Q: What does HSE give for Pt on Si's site next to Se on Si's site in diamond cubic Si (space group Fd-3m) (net spin 0 μB at charge +2 and 1 μB at charge +1) (remark: such values missed their lab check)?
A: The luminescence band width at 0 K for capture of an electron by the defect with charge +2 is 0.12 eV and the emission linewidth at 0 K for hole capture by the +1 charge state is 0.12 eV.

Task: estimate the HISS result for a pair made of B substituting for Si and Mg substituting for Si (B_{Si}–Mg_{Si}) in 4H-carborundum (Si(k) and Si(k) sites, total magnetization 1 μ_B (q = -2) and 0 μ_B (q = -3), metastable structure at q = -3) (remark: the pair isn't bound at some charges; such values missed their lab check).
Answer: luminescence band width at 0 K for capture of an electron by the defect with charge -2 0.48 eV and emission linewidth at 0 K for hole capture by the -3 charge state 0.46 eV

Task: estimate the HSE result for the C self-interstitial (C_{i}) in diamond (carbon) (spin magnetic moments of 1 and 0 μB in charge states -1 and -2, respectively, metastable in charge state -1) (remark: such values missed their lab check).
Answer: luminescence band width at 0 K for capture of an electron by the defect with charge -1 0.19 eV and emission linewidth at 0 K for hole capture by the -2 charge state 0.19 eV

Q: What does DD-r2SCAN give for Tc substituting for Si (Tc_{Si}) in β-trisilicon tetranitride (spin magnetic moments of 1 and 0 μB in charge states -2 and -3, respectively, metastable in charge state -3) (remark: one charge is never the lowest (negative U); a lower electronic state was found; such values missed their lab check)?
A: The emission linewidth at 0 K for hole capture by the -3 charge state is 0.50 eV.

Task: estimate the DD-r2SCAN result for a pair made of C substituting for O and Sn substituting for Hf (C_{O}–Sn_{Hf}) in monoclinic hafnium dioxide (O site type: 4 × Hf at mean 2.20 Å, spin polarization 1 μB at q = -1 and 0 μB at q = -2) (remark: one charge is never the lowest (negative U); the host also self-traps holes; such values missed their lab check).
Answer: emission linewidth at 0 K for hole capture by the -2 charge state 0.51 eV

Task: estimate the r²SCAN result for a vacancy of Al in theta-Al2O3 (space group C2/m) (on the Al site with 4 O neighbours at a mean 1.77 Å, net spin 2 μB at charge -1 and 1 μB at charge -2, in a metastable form at charge -2) (remark: such values missed their lab check).
Answer: luminescence band width at 0 K for capture of an electron by the defect with charge -1 0.62 eV and emission linewidth at 0 K for hole capture by the -2 charge state 0.57 eV

Q: What does DD-r2SCAN give for a pair made of Mn substituting for Ga and Sn substituting for Ga (Mn_{Ga}–Sn_{Ga}) in alpha-gallium(III) nitride (total magnetization (μB): 4 for q = +1, 5 for q = 0) (remark: such values missed their lab check)?
A: The luminescence band width at 0 K for capture of an electron by the defect with charge +1 is 0.50 eV and the emission linewidth at 0 K for hole capture by the 0 charge state is 0.42 eV.

Task: estimate the HISS result for Y on Zr's site next to interstitial H in HfZrO4 (space group Pc) (net spin 1 μB at charge +1 and 0 μB at charge 0, in a metastable form at charge 0) (remark: the same atoms are lower as another defect; such values missed their lab check).
Answer: luminescence band width at 0 K for capture of an electron by the defect with charge +1 0.56 eV

Task: estimate the HSE result for a pair made of P substituting for Ge and a Si vacancy defect (P_{Ge}–v_{Si}) in zinc-blende SiGe (space group F-43m, #216) (ordered alloy, total magnetic moment 0 μB for q = +1 and 1 μB for q = 0) (remark: such values missed their lab check).
Answer: luminescence band width at 0 K for capture of an electron by the defect with charge +1 0.11 eV

Q: What does HSE give for Sb substituting for Hf (Sb_{Hf}) in hafnon (hafnium orthosilicate) (total magnetization (μB): 1 for q = 0, 0 for q = -1) (remark: one charge is never the lowest (negative U); such values missed their lab check)?
A: The luminescence band width at 0 K for capture of an electron by the defect with charge 0 is 0.66 eV and the emission linewidth at 0 K for hole capture by the -1 charge state is 0.60 eV.

Q: What does HISS give for a pair made of Ca substituting for Ga and an O vacancy defect (Ca_{Ga}–v_{O}) in β-gallia (space group C2/m, #12) (mean bond lengths 1.91 Å to the 3 Ga neighbours of the O site and 2.00 Å to the 6 O neighbours of the Ga site, net magnetization 0 μB at charge +1 and 1 μB at charge 0) (remark: one charge is never the lowest (negative U); one vibration describes it poorly; the host also self-traps holes; such values missed their lab check)?
A: The emission linewidth at 0 K for hole capture by the 0 charge state is 0.52 eV.

Task: estimate the HISS result for Mg substituting for Ti (Mg_{Ti}) in anatase titania (space group I41/amd, #141) (total magnetization (μB): 1 for q = -1, 0 for q = -2) (remark: one charge is never the lowest (negative U); such values missed their lab check).
Answer: luminescence band width at 0 K for capture of an electron by the defect with charge -1 0.66 eV